Calculations on the gas-phase formation of ZrH₂F₂ and HF from ZrHF₃ and H₂ by protonolysis with collision-limit rate theory on CCSD(T)//ωB97X-D3(BJ) (remark: the same calculation in ωB97M-V missed its lab check on rates; no saddle was found, and the real rate may be far lower) yield a log10 k_∞ at 100 °C (upper limit, k_∞ in cm³ molecule⁻¹ s⁻¹) of -39.0, a log10 k_∞ at 200 °C (upper limit, k_∞ in cm³ molecule⁻¹ s⁻¹) of -32.4, a log10 k_∞ at 300 °C (upper limit, k_∞ in cm³ molecule⁻¹ s⁻¹) of -28.2 and a log10 k_∞ at 400 °C (upper limit, k_∞ in cm³ molecule⁻¹ s⁻¹) of -25.2.
With collision-limit rate theory on ωB97M-V//ωB97X-D3(BJ), we obtain for the gas-phase formation of Rh(CH₃CH₂O)Cl₂ and HCl from RhCl₃ and CH₃CH₂OH by protonolysis (remark: this method missed its lab check on rates; no saddle was found, and the real rate may be far lower; a ground state's spin is unsure) a log10 k_∞ at 100 °C (upper limit, k_∞ in cm³ molecule⁻¹ s⁻¹) of -12.1, a log10 k_∞ at 200 °C (upper limit, k_∞ in cm³ molecule⁻¹ s⁻¹) of -11.7, a log10 k_∞ at 300 °C (upper limit, k_∞ in cm³ molecule⁻¹ s⁻¹) of -11.5 and a log10 k_∞ at 400 °C (upper limit, k_∞ in cm³ molecule⁻¹ s⁻¹) of -11.3.
With collision-limit rate theory on CCSD(T)//ωB97X-D3(BJ), we obtain for the gas-phase oxidative addition CoCp(CO) + GeH4 → CoH(GeH3)Cp(CO) (remark: the same calculation in ωB97M-V missed its lab check on rates; no saddle was found, and the real rate may be far lower; needs a change of spin, so may be far slower; may be far slower at low pressure) an upper bound on log10(k_∞/cm³ molecule⁻¹ s⁻¹) on the singlet surface at 100 °C of -9.5, an upper bound on log10(k_∞/cm³ molecule⁻¹ s⁻¹) on the singlet surface at 200 °C of -9.5, an upper bound on log10(k_∞/cm³ molecule⁻¹ s⁻¹) on the singlet surface at 300 °C of -9.4 and an upper bound on log10(k_∞/cm³ molecule⁻¹ s⁻¹) on the singlet surface at 400 °C of -9.4.
With collision-limit rate theory on PW6B95-D3(BJ)//ωB97X-D3(BJ), we obtain for the gas-phase formation of MoH₂(O)₂ and HBr from MoH(O)₂Br and H₂ by protonolysis (remark: the same calculation in ωB97M-V missed its lab check on rates; no saddle was found, and the real rate may be far lower) a log10 k_∞ at 100 °C (upper limit, k_∞ in cm³ molecule⁻¹ s⁻¹) of -29.2, a log10 k_∞ at 200 °C (upper limit, k_∞ in cm³ molecule⁻¹ s⁻¹) of -24.9, a log10 k_∞ at 300 °C (upper limit, k_∞ in cm³ molecule⁻¹ s⁻¹) of -22.0 and a log10 k_∞ at 400 °C (upper limit, k_∞ in cm³ molecule⁻¹ s⁻¹) of -20.0.